According to r2SCAN+rVV10, ReOF<sub>2</sub> in C2/m has a states at Fermi level with spin-orbit coupling of 0.15 per eV per atom. At the r²SCAN level, In<sub>3</sub>Sn<sub>4</sub>Bi in Pmn2<sub>1</sub> shows a nearest neighbours (Sn–Sn) of 3.02 Å, a nearest neighbours (In–Sn) of 3.03 Å, a nearest neighbours (Sn–Bi) of 3.12 Å and a nearest neighbours (In–Bi) of 3.19 Å. According to r2SCAN+rVV10, Y<sub>6</sub>InGe<sub>2</sub>Te<sub>3</sub> in C2/m has a field gradient Vzz (In) of 12.8 ×10²¹ V/m², a field gradient's asymmetry (In) of 0.61, a quadrupole coupling size (In) of 239 MHz, a highest NQR line (In) of 38.6 MHz, a field gradient Vzz (Ge) of 1.00 ×10²¹ V/m² and a field gradient's asymmetry (Ge) of 0.88. At the r²SCAN level, ScGa<sub>2</sub>Ge in P4/mmm shows a unscreened plasma energy of free electrons of 7.19 eV, a least unscreened plasma energy over polarisations of 7.12 eV, a lowest plasmon of 15.14 eV, a plasmonic quality −ε1/ε2 at 633 nm of 0.43, a sunlight absorbed by an opaque piece of 26 % and a daylight through a 10 nm film of 14 %. According to r²SCAN, CuSO4·3H2O in Cc has a bulk modulus of 45 GPa. According to r²SCAN, Mn3Ni in Fm-3m has an interband ε2 (0.5 eV) of 57, an interband ε2 (0.75 eV) of 43, an interband ε2 (1 eV) of 19, an interband ε2 (1.25 eV) of 8.5, an interband ε2 (1.5 eV) of 7.5 and an interband ε2 (2 eV) of 13. According to r²SCAN, CaY<sub>2</sub>Si<sub>2</sub> in P4/mbm has a colour CIELAB (L*) of 73, a colour CIELAB (a*) of 3, a colour CIELAB (b*) of -1 and a colour CIELAB (C*) of 3. According to r²SCAN, Sr2CeIrO6 in P21/c has an absorption of a small sphere in water (400 to 700 nm) of 9.1 μm²/μm³ and an absorption of a small sphere in water (700 to 1350 nm) of 2.9 μm²/μm³. At the r²SCAN level, LuAl in Pbcm (remark: metallic, and in good metals electrons carry most of the heat) shows a bulk over shear modulus of 1.45, a longitudinal sound speed of 4.28 km/s, a transverse sound speed of 2.57 km/s, a mean sound speed of 2.84 km/s, a Debye temperature of 303 K and a minimum lattice thermal conductivity of 0.67 W/(m K). According to r2SCAN+rVV10, Cs<sub>2</sub>MgZnCl<sub>6</sub> in R-3m has a distance to the next valence band of 0.02 eV. According to r²SCAN, V<sub>6</sub>Cr<sub>5</sub>Ga in Immm has a mean Bader charge (V) of 0.50 e, a mean Bader charge (Cr) of -0.41 e and a mean Bader charge (Ga) of -0.96 e. At the r2SCAN+rVV10 level, Pd<sub>2</sub>RhSe<sub>6</sub> in C2/m shows an interband ε2 (0.5 eV) of 19, an interband ε2 (0.75 eV) of 22, an interband ε2 (1 eV) of 21, an interband ε2 (1.25 eV) of 25, an interband ε2 (1.5 eV) of 24 and an interband ε2 (2 eV) of 21.